Zr3Nb2Cr3N8 (space group Pm, #6), on the lattice of Ti3Nb2Cr3N8 / PBEsol / mean nearest-neighbor separation: 2.045 Å / average distance from the Zr site to its 6 nearest neighbors: 2.167 Å